{"compound": "AuAsO2", "space_group": "P21/m", "method": "DFT-PBEsol", "E_f [eV atom⁻¹]": -0.61}
{"compound": "Ga2InAsSb2", "space_group": "Imm2, No. 44", "method": "DFT-r2SCAN", "E_f [eV atom⁻¹]": -0.26}
{"compound": "CsLi2Sb", "space_group": "R-3m, No. 166", "method": "AM05", "E_f [eV atom⁻¹]": -0.53}
{"compound": "BaPd", "space_group": "P6_3/mmc, No. 194", "method": "MACE-MPA-0 (machine-learned potential)", "E_f [eV atom⁻¹]": -0.53}
{"compound": "RhAsSe", "space_group": "P213", "method": "DFT (LDA)", "E_f [eV atom⁻¹]": -0.63}
{"compound": "Ca2ZrMnO6", "space_group": "Fm-3m, No. 225", "method": "MS-B86bl", "remark": "not the ground state", "E_f [eV atom⁻¹]": -2.70}
{"compound": "RbSrH2F", "space_group": "P4/mmm, No. 123", "method": "RPA@r2SCAN", "E_f [eV atom⁻¹]": -1.49}
{"compound": "SnPbSeTe", "space_group": "Pmm2, No. 25", "method": "SevenNet-l3i5 (machine-learned potential)", "E_f [eV atom⁻¹]": -0.41}
{"compound": "HfZrSe2Te2", "space_group": "Pm, No. 6", "method": "BEEF-vdW", "E_f [eV atom⁻¹]": -1.08}
{"compound": "KTlH2I4", "space_group": "I422", "method": "vdW-DF2", "E_f [eV atom⁻¹]": -0.84}
{"compound": "Ce2N2S", "space_group": "P-3m1, No. 164", "method": "DFT-r2SCAN", "E_f [eV atom⁻¹]": -1.97}
{"compound": "V4CrMo3", "space_group": "Fmmm, No. 69", "method": "SevenNet-0 (machine-learned potential)", "remark": "doubtful: it relaxed to a cell whose proportions differ from the given one's by over 8%", "E_f [eV atom⁻¹]": -0.04}
{"compound": "LaRuGe3", "space_group": "I4mm, No. 107", "method": "DFT-HSE06", "E_f [eV atom⁻¹]": -0.72}
{"compound": "WRh2", "space_group": "Immm", "method": "DFT-HSE06", "E_f [eV atom⁻¹]": -0.25}
{"compound": "LaAgMoWO8", "space_group": "I-4", "method": "DFT-PBEsol", "E_f [eV atom⁻¹]": -2.23}
{"compound": "NaLiSe", "space_group": "P4/nmm, No. 129", "method": "vdW-DF-cx", "E_f [eV atom⁻¹]": -1.26}
{"compound": "BiInF4", "space_group": "C2/c, No. 15", "method": "DFT-r2SCAN", "E_f [eV atom⁻¹]": -2.28}
{"compound": "CaMoO4 (calcium molybdate)", "space_group": "P2_1/c, No. 14", "experiment": "CaMoO4 (I41/a): formation enthalpy -1541.4 kJ/mol (single crystal, 298 K)", "method": "r2SCAN+D3(BJ)-ATM", "E_f [eV atom⁻¹]": -2.55}
{"compound": "Ru2Al2Ge", "space_group": "P-3m1", "method": "DFT (LDA)", "remark": "doubtful: it includes the strain energy of another functional's geometry", "E_f [eV atom⁻¹]": -0.38}
{"compound": "Cu4InAu3Sn4", "space_group": "I-42m", "method": "DFT-PBEsol", "E_f [eV atom⁻¹]": -0.03}
{"compound": "CaCu4Sb2", "space_group": "R-3m, No. 166", "method": "optB88-vdW", "remark": "doubtful: it includes the strain energy of another functional's geometry", "E_f [eV atom⁻¹]": -0.24}
{"compound": "Rb2AcBiS4", "space_group": "P2/m", "method": "LDA+SOC", "remark": "doubtful: it includes the strain energy of another functional's geometry", "E_f [eV atom⁻¹]": -1.39}
{"compound": "ZrVCSi", "space_group": "P-3m1, No. 164", "method": "DFT-r2SCAN", "E_f [eV atom⁻¹]": -0.65}
{"compound": "Pt4NiPd3Si4", "space_group": "I-42m", "method": "AM05", "remark": "doubtful: it includes the strain energy of another functional's geometry", "E_f [eV atom⁻¹]": -0.67}
{"compound": "Cu10CoNi", "space_group": "I4/mmm, No. 139", "method": "DFT-r2SCAN", "E_f [eV atom⁻¹]": 0.04}
{"compound": "InAl5P6", "space_group": "C222, No. 21", "method": "optPBE-vdW", "E_f [eV atom⁻¹]": -0.64}
{"compound": "LiKHgTe", "space_group": "F-43m, No. 216", "method": "DFT-r2SCAN", "E_f [eV atom⁻¹]": -0.74}
{"compound": "LiHfIrSn", "space_group": "F-43m, No. 216", "method": "DFT-PBEsol", "E_f [eV atom⁻¹]": -0.76}
{"compound": "HgCd3STe3", "space_group": "Amm2", "method": "r2SCAN+rVV10", "E_f [eV atom⁻¹]": -0.45}
{"compound": "NdNi4Cd", "space_group": "F-43m, No. 216", "method": "MACE-MPA-0 (machine-learned potential)", "E_f [eV atom⁻¹]": -0.28}
{"compound": "TiNbCu", "space_group": "P4/nmm, No. 129", "method": "PET-OMat-S (machine-learned potential)", "E_f [eV atom⁻¹]": -0.08}
{"compound": "Al4TiGeO10", "space_group": "Amm2", "method": "DFT (LDA)", "remark": "doubtful: it includes the strain energy of another functional's geometry", "E_f [eV atom⁻¹]": -3.17}